Computed values

With r2SCAN meta-GGA, we obtain for TiIrO4 (Cmmm, #65) an E_form of -2.07 eV atom⁻¹.

Calculations on Ca2YBiO6 (R3, #146) with r2SCAN meta-GGA yield an average volume per atom of 14.3 Å³/atom.

Calculations on MoMn2B4 (Immm, #71) with r2SCAN meta-GGA yield a crystal density of 6.92 g/cc, an energy relative to competing phases of 12 meV atom⁻¹, an E_coh per atom of 5.71 eV atom⁻¹ and a density of states at the Fermi energy of 0.32 per eV per atom.

With r2SCAN+rVV10, we obtain for the (010) surface of KAg2NbSe4 (Ama2) a γ_surf of 0.18 J/m².

With r2SCAN meta-GGA, we obtain for the (001) face of CuMn2O4 (copper manganite) (I41/amd, #141) a γ_surf of 0.74 J/m².

Calculations on ZrMoO4 (P2/c, #13) with r2SCAN+U+rVV10 yield an E_form of -2.87 eV atom⁻¹.

Calculations on a H_i center in Ca4Ta6O19 (I23, #197) with the study of a defect (r2SCAN, against HSE06's band edges, with one trapped carrier's self-interaction removed) yield a ΔEf of the defect at midgap under optimal growth conditions for its formation of -0.58 eV.

With a search for hops corrected in HSE06 (with a learned potential, which alone relaxed some or all structures), we obtain for Sr2CuTeO6 (I4/m) a HSE06 migration energy for three-dimensional vacancy-mediated O diffusion of 1.53 eV.

Calculations on BiNiO4 (I41md, #109) with r2SCAN meta-GGA yield a maximum local magnetic moment of 0.96 μB, a μ0M of 0.17 T, an absolute spin polarisation at the Fermi level of 79 % and an energy advantage of parallel spin alignment over the best alternative arrangement of 25 meV per magnetic atom.

Calculations on a S_i center in Y5Zr3N8 (R-3m, #166) with r2SCAN meta-GGA yield a net cell magnetic moment change ΔM for one added S atom of 0.00 μB.

Calculations on the (11-22) face of ZnTe (zinc telluride) (P63mc, #186) with r2SCAN+rVV10 yield a γ_surf of 0.50 J/m². When ZnTe (F-43m) is measured, the surface energy is 0.56 J/m² ((110) face, fracture energy, fracture experiments).

With r2SCAN meta-GGA, we obtain for Co23Rh24AuAs24 (Pm) a crystal density of 10.27 g/cc, an energy relative to competing phases of 137 meV atom⁻¹, an E_coh per atom of 4.55 eV atom⁻¹ and a density of states at the Fermi energy of 0.53 per eV per atom.